At the PBEsol ΔSCF on r²SCAN+rVV10 geometries level, an F atom (bonded to Mo; F-Mo 1.83 Å) of intact adsorbed MoF6 on F-terminated monoclinic HfO2(001) (7.6 bridging F/nm²) (surface coverage 0.95 nm⁻²) (remark: not checked against measurements; one of several forms of this termination; the surface is metastable, as it has a lower form; partly dissociated, with a bond stretched by over 18%; at best metastable, as a reacted form is lower; less sure, as electrons probably drifted into a level that the hole pulls down) shows a core-level F 1s binding-energy shift (relative to F bonded to Mo in gaseous MoF6) of -2.09 eV.
According to transition-state theory on rev-vdW-DF2, a single V adatom on the bare Ti termination of TiN(111) (remark: the same calculation in r2SCAN+rVV10 missed its lab check on barriers; the program warned about an electronic state) has a rate per path of hopping in the easiest direction (25 °C) of 1.1e+10 s⁻¹, a rate per path of hopping in the easiest direction (100 °C) of 3.2e+10 s⁻¹ and a rate per path of hopping in the easiest direction (250 °C) of 1.1e+11 s⁻¹.
At the r2SCAN level, 3C-SiC (F-43m) with Mg on 6.25% of the C sites (3.0×10²¹ cm⁻³) (periodic array of neutral dopants, at the undoped r2SCAN lattice, site symmetry 3m, no spin-orbit coupling) (remark: not checked against measurements; another form is close in energy, and other methods may prefer it) shows a calculated mean energy of the impurity band in the gap (above the valence band edge) of 1.52 eV, a calculated bottom of the impurity band in the gap (above the valence band edge) of 1.23 eV, a calculated top of the impurity band in the gap (above the valence band edge) of 1.85 eV, a filling of the impurity band in the gap of 100 %, a share on Mg of the impurity band in the gap of 4 % and a share on Mg's neighbors of the impurity band in the gap of 40 %.
At the HSE06 (relaxed in HSE06) level, interstitial H in amorphous SnO2 (mean over sites) (remark: a learned potential made the glass; not checked against measurements; leaves out levels buried in the valence band, so may be too shallow; some of its traps are shallow in r2SCAN, and may ionise in a larger cell) shows a filled Kohn-Sham defect level relative to the conduction band minimum (charge -1, as a hydroxyl beside two trapped electrons) of -1.09 eV.